Compound & Symmetry & Case & Method & Remark & Result \\
\hline
O-form P$_2$O$_5$ & - & (010)-oriented surface, a half-occupied layer of O termination above O and P & DFT (r2SCAN) & - & specific surface energy 0.89 J m-2 \\
Ca2Rh & Fm-3m & neutral Rh vacancy, Rh-rich & DFT (r2SCAN) & - & E$_f$ 0.70 eV \\
Ga$_3$AlN$_4$ & Cm, No. 8 & Ga vacancy (V$_{Ga}$), Wyck. 2a, frac. coords. 0.25 0 0.58 & r2SCAN with HSE06 band edges & - & emission FWHM at 300 K for electron capture in charge state 0 0.42 eV \\
SnO & P4/nmm & Mn migration by the interstitial mechanism, tetragonal, charge +2, unpaired electrons: 5 & DFT (r2SCAN) & - & E$_{mig}$ within the (0 0 1) plane 0.45 eV; 3D migration energy E$_m$ (upper bound) 0.96 eV \\
Y$_3$CuGeSe$_7$ & P6$_3$, No. 173 & Sb incorporated on the Ge sublattice (Sb$_{Ge}$) & r2SCAN with HSE06 band edges & - & (0/1+) CTL above the VBM 1.16 eV; donor ionization energy (0/1+) 0.90 eV; acceptor ionization energy (1−/0) 1.37 eV; (1−/0) CTL below the CBM 0.69 eV \\
bridgmanite (MgSiO3) & Pnma & (010) surface, ending in O over Si and, on the other side, ending in MgO over O & DFT (r2SCAN) & - & γ$_{avg}$ 1.54 J m-2; occupied surface-state energy relative to the VBM 0.30 eV; empty surface state depth below E$_C$ 2.26 eV; half the trace of the mean surface stress tensor (tensile positive) -1.8 N/m \\
Zn$_2$Te$_3$O$_8$ & C2/c, No. 15 & (201)-oriented surface, Te termination above O, O, 2 O and Zn, from the bulk band edges & DFT (r2SCAN) & - & conduction band minimum below the vacuum level 2.47 eV \\
β-Ga$_2$O$_3$ & C2/m, No. 12 & N–Zr defect pair (N$_{O}$–Zr$_{Ga}$) & DFT (r2SCAN) & - & metastable (3+/4+) CTL above the VBM -0.12 eV \\
Mg$_3$Nb$_2$O$_8$ & Cmce, No. 64 & O interstitial (O$_{i}$) & r2SCAN with HSE06 band edges & - & unpaired electron count at charge +2 2; unpaired electron count at charge +1 1; unpaired electron count at charge 0 0.00; unpaired electron count at charge -1 1; unpaired electron count at charge -2 0.00 \\
W5Si3 & I4/mcm & dilute Ca solute & DFT (r2SCAN) & it replaces W; with a chemical potential of 0.0 eV for the replaced atom & enthalpy of dissolution of the solute from its elemental form 1.39 eV \\
VSe2 & P63/mmc & - & hybrid DFT (HSE06) & - & theoretical energy band gap of an isolated layer 0.89 eV \\
wurtzite GaN & P63mc & F on N's site next to Ge on Ga's site & hybrid DFT (HSE06) & shallow levels aren't counted & upper limit of the stable charge-state range 3 e; min. stable charge state 1 e \\
C7H7NO5U & P-1 & (01-1) surface, ending in H (out of CH) over H, C, half a plane of C, H, C, O, C (out of CH) and HN, from the bulk band edges & hybrid DFT (HSE06) & - & ionization potential (IP) 6.77 eV \\
PaHI$_2$ & R3m, No. 160 & - & r2SCAN+rVV10 & - & exfoliation energy per unit area 16.2 meV/Å^2; E$_{exfoliation}$ 56 meV/atom; single-layer work function Φ 3.55 eV; net magnetic moment of the monolayer 2 μB per formula unit \\
ferroelectric orthorhombic HfO$_2$ & - & Sr–Ta defect pair (Sr$_{Hf}$–Ta$_{Hf}$) & PBE0 & Sr_Hf–Ta_Hf(-7) may not be converged; some electrons of Sr_Hf–Ta_Hf(-7) may be the host's own; some electrons of Ta_Hf(-5) may be the host's own; Ta_Hf(-5) may not be converged & pair binding energy (Sr$_{Hf}$′′ + Ta$_{Hf}$′′′′′ -> (Sr$_{Hf}$–Ta$_{Hf}$)′′′′′′′, > 0 is attractive) -1.16 eV \\
CaRu$_2$Al$_{10}$ & Cmcm, No. 63 & (111)-oriented surface, a half-occupied layer of Ru termination above Al & DFT (r2SCAN) & - & work function Φ 4.00 eV \\
CuTiPSe$_5$ & P$\bar{1}$, No. 2 & Cu vacancy (V$_{Cu}$), Wyck. 2i, x/a = 0.04, y/b = 0.35, z/c = 0.37 & r2SCAN+rVV10 with HSE06 band edges & further charges may be stable & acceptor ionization energy (1−/0) 0.31 eV; (1−/0) CTL below the CBM 0.62 eV \\
CuGa2AsTe2 & I-4m2 & Te on As's site, in the growth that favours it most & r2SCAN+rVV10 with HSE06 band edges & - & formation energy for E$_F$ in the middle of the band gap 0.61 eV \\
Cu$_2$As & P4/nmm, No. 129 & (101)-oriented surface, Cu termination above Cu and As & DFT (r2SCAN) & - & directionally averaged tensile surface stress -1.5 N/m \\
Ti$_9$Se$_2$ & Pbam, No. 55 & (100)-oriented surface, a half-occupied layer of Ti termination above a half-occupied layer of Ti, a half-occupied layer of Ti, a half-occupied layer of Ti and Se & DFT (r2SCAN) & - & directionally averaged tensile surface stress 1.1 N/m \\
CdZnS$_2$ & Pna2$_1$, No. 33 & Cd interstitial (Cd$_{i}$) & hybrid DFT (HSE06) & further charges may be stable & (1+/2+) CTL above the VBM 2.15 eV; (1+/2+) CTL below the CBM 0.54 eV; (0/1+) CTL above the VBM 2.39 eV; donor ionization energy (0/1+) 0.29 eV \\
α-quartz SiO2 & P3221 & Hf on Si's site next to interstitial H & hybrid DFT (HSE06) & - & (1−/1+) CTL above the VBM 4.87 eV; (1−/1+) CTL below the CBM 2.91 eV \\
MgCdTe$_2$ & R3m, No. 160 & (11$\bar{2}$0)-oriented surface, MgCdTe$_2$ termination above MgCdTe$_2$, from the bulk band edges & r2SCAN+rVV10 & - & ionization potential (IP) 5.74 eV \\
YNi6Si6 & P-4b2 & (100) surface, ending in half a plane of Y over Ni & DFT (r2SCAN) & - & work function Φ 4.10 eV \\